First-principles data

HSE06 run on Ga dangling bond with three N back-bonds and added SH near the Si3N4 interface on the polar faces of GaN, 0.6 Å deep in GaN, interface 1, Ga-face (0001) GaN/Si3N4 (remark: one site in one model; a metastable level; the glass itself may hold the carrier; a lower structure may be missing; a nearby site is lower; a lower state of another sort isn't counted; this method missed its lab check) finished: Fermi level position above the GaN VBM where the stable charge state changes between +1 and 0 = 0.82 eV